First-principles data

rev-vdW-DF2 run on Ta(NH2)Cl3(ads) on nitrogen-terminated ε-TaN(10-11) (remark: some starts fell apart, so it may be short-lived) finished: shortest Ta-N distance (adsorbate Ta, surface N) = 2.03 Å, shortest bond from adsorbate Ta to surface Ta = 2.97 Å, shortest Cl-Ta distance (adsorbate Cl, surface Ta) = 2.53 Å, shortest N-Ta distance (adsorbate N, surface Ta) = 2.17 Å, longest intra-adsorbate Ta-Cl bond length = 2.92 Å, Ta–N bond distance in the adsorbate = 2.15 Å
CCSD(T)//ωB97X-D3(BJ) run on gas-phase ion-pair formation e⁻ + SeCl(NEtMe) → Se(NEtMe)⁺ + Cl⁻ + e⁻ (remark: not checked against measurements) finished: reaction threshold energy from thermochemistry at 0 K = 6.50 eV
PBEsol run on coherent, periodic multilayer of rock-salt-type MgO and BeO with layers parallel to (001), 4 and 2 cation planes in turn, stress-free, space group Pmn21 (remark: not checked against measurements; the rock-salt cell is probably only metastable) finished: lowest optical phonon frequency at q = 0 (24-atom cell, no non-analytic correction) = 171 1/cm, frequency of the hardest optical Γ mode in the 24-atom cell with no LO-TO correction = 937 1/cm
B2GP-PLYP-D3(BJ)//ωB97X-D3(BJ) run on gas-phase ion-pair formation e⁻ + HfF2(NMe2) → HfF2⁺ + NMe2⁻ + e⁻ (remark: not checked against measurements) finished: reaction threshold energy from thermochemistry at 0 K = 11.24 eV
PBEsol run on Ti diffusion along the Σ5(310)[001] symmetric tilt GB in bcc Mo (remark: the same calculation in r2SCAN missed its lab check) finished: energy of the segregated solute minus that at its most stable site in bulk Mo = 0.06 eV
RPBE run on 2H-WSe2 (space group P63/mmc), P on Se's site next to a vacancy of Se, 2H polytype, at the measured lattice, charge 0, C3v symmetry, local vibrational mode: the highest of 2 finished: harmonic wavenumber ν̃ = 380 1/cm
r²SCAN+rVV10//rev-vdW-DF2 run on adlayer of chd on Ru/Si-terminated CsCl-type RuSi(110), 1.7 nm² cell, chd: 1,3-cyclohexadiene (remark: not checked against measurements; a forced packing, past saturation) finished: adsorption energy per adsorbate averaged over the adlayer, 2.9 per square nanometre, negative if bound = -0.89 eV
PBE0-D3(BJ)//ωB97X-D3(BJ) run on the gas-phase dissociation WCpH → WCp + H (remark: not checked against measurements; a ground state's spin is unsure; a structure keeps a stray imaginary mode) finished: ΔE_diss(0 K) = 3.43 eV
r2SCAN run on W (space group Im-3m, cubic), unsupported Ø 0.43 nm nanowire with [110] axial orientation, made, 4 atoms in one repeat length finished: Fermi-level DOS per atom = 0.700 states/(eV atom)
harmonic transition-state theory on optB88-vdW//rev-vdW-DF2 run on decomposition of surface-bound CH2CH2CHC to surface-bound CHCH2CHC and hydrogen adatom on Ru(0001) (remark: the same calculation in rev-vdW-DF2 missed its lab check on barriers) finished: log10 of the forward rate coefficient in s⁻¹ at 200 °C = 9.3, log10 of the forward rate coefficient in s⁻¹ at 300 °C = 10.0, log10 of the forward rate coefficient in s⁻¹ at 400 °C = 10.4, lg(k_rev/s⁻¹) at 300 °C, site-normalised, unit coverages = 6.8
ωB97X-D3(BJ) run on gaseous GaH2⁺, singlet, cation of: gallium dihydride finished: Ga–H distance (center to ligand) = 1.521 Å, bond angle ∠(H–Ga–H) = 180 degrees
HISS run on monoclinic HfO2, Ta_i center, M_tot = 1 μ_B at q = 0, M_tot = 0 μ_B at q = -1 (remark: the host also self-traps holes; such values missed their lab check) finished: E_em^vert (h⁺ capture, initial q = -1) = 5.14 eV, vertical excitation energy from the VBM to the defect level, initial charge state 0 = 6.45 eV